Computed values

r2SCAN ΔSCF on r2SCAN+rVV10 geometries run on TiN(111), with a full layer of NH in the places of the next N, N atom (in C7H13N2Ti; bonded to 2 C and Ti; accepting an H bond from N) of the adsorbed product of the step N-Ti(C5H5)(NMe2)2* + NH3 → N-Ti(C5H5)(NH2)(NMe2)* + HNMe2 (earlier: TiCp(NMe2)3 binds at N-H and loses NMe2 as HNMe2), coverage 1.08 per nm² (remark: not checked against measurements; an idealized termination; the product may have lower forms) finished: initial-state part of the N 1s shift (relative to N bonded to 2 C and Ti in gaseous TiCp(NMe2)3, after adding the adsorbate-free surface's work function) = -0.33 eV